Computed values

Q: What does r2SCAN give for PdGe2Se2S2 (space group P2/m)?
A: The high-frequency dielectric constant is 8.05.

Q: What does r2SCAN give for CaSiO3 (space group I4/mcm)?
A: The high-frequency dielectric constant ε∞ (r2SCAN) is 3.55.

Task: estimate the r2SCAN result for Pd5Th3 (space group P-62m).
Answer: ρ 11.65 g/cm^3, energy relative to competing phases -9 meV atom⁻¹, E_coh per atom 5.68 eV per atom and DOS(EF) 0.54 per eV per atom

Q: What does r2SCAN, for the best-conducting or the mean polarisation give for InPdSr (space group Pnma)?
A: The lowest plasmon energy (best-conducting or mean polarization) is 11.10 eV.

Task: estimate the r2SCAN result for BaRa2I3F3 (space group P4/nmm).
Answer: high-frequency dielectric constant 3.42, lowest optical phonon frequency 21 cm⁻¹ and highest vibrational frequency 292 cm⁻¹

Q: What does HSE06 give for BiAg2Tl3Te4 (space group C2/m)?
A: The calculated minimum vertical gap between the valence and conduction bands is 0.99 eV.

Q: What does r2SCAN give for Zr(SeO3)2 (space group P21)?
A: The max. k_t² is 13.9 %, the piezoelectric coefficient e33 along the direction of its maximum is 0.76 C/m2, the highest e31,f of a substrate-clamped film is 0.55 C/m2, the hydrostatic piezoelectric coefficient dh is 39.4 pC/N and the maximum thickness-shear mode (TSM) coupling k² is 18.0 %.

Q: What does r2SCAN+rVV10 give for K2SiP2 (space group Ibam)?
A: The ρ is 2.10 g/cm^3, the energy relative to competing phases is -103 meV atom⁻¹ and the E_coh per atom is 3.37 eV per atom.